{"compound": "low-density amorphous InGaZnO4 (5.24 g/cm³)", "system": "O atom (bonded to 2 Ga and 1 Zn at 1.83 to 2.08 Å), pristine, quenched model 7", "method": "r²SCAN with semicore states", "remark": "such values missed their lab check; a learned potential made the glass", "¹⁷O QCC (C_Q) [MHz]": 4.70}